Simulation summary

Q: What does OFR2 give for a Sn-for-Al substitution (next to 12 Al) in intermetallic Cu$_{2}$Al$_{5}$ in R$\bar{3}$m, No. 166 (substituted fraction x = 1/35) (remark: doubtful: it includes the strain energy of another functional's geometry)?
A: The substitutional energy is 1.06 eV.